When PrPO4 (space group P21/c, monoclinic) is calculated with HSE06 (remark: 4f levels left out), the calculated band gap is 7.4 eV.
We ran r2SCAN on Na2HoErS4 (space group P2/m, monoclinic) (remark: 4f levels left out) and found that its calculated band gap is 2.7 eV.
When AgCd2AlS4 (space group I-42m, tetragonal) is calculated with HSE06, the calculated band gap is 2.5 eV.
When PdCu6Ge2 (space group Immm, orthorhombic) is calculated with r2SCAN, the calculated band gap is 0.0 eV.
We ran HSE06 on Ba3FeUSe6 (space group R-3c, rhombohedral) and found that its calculated band gap is 1.9 eV.
We ran r2SCAN on Ca12MgZn6 (space group Im-3, cubic) and found that its calculated band gap is 0.0 eV.
We ran HSE06 on C13H14Cl2N2O2RuS (space group P-1, triclinic) and found that its calculated band gap is 3.3 eV.
When V2Mo (space group C2/m, monoclinic) is calculated with r2SCAN, the calculated band gap is 0.0 eV.
We ran HSE06 on SrSn(PO4)2 (space group C2/c) and found that its calculated band gap is 5.8 eV. When SrSn(PO4)2 (phase not stated) is measured, the optical gap is 3.76 eV (UV absorption edge, UV-Vis absorption).
We ran HSE06 on C4H6CdClN3O3S (space group P-1) and found that its calculated band gap is 6.3 eV.
When tetragonal PdF2 is calculated with HSE06, the calculated band gap is 3.2 eV.
We ran r2SCAN on PdCu6 (space group R-3m) and found that its calculated band gap is 0.0 eV.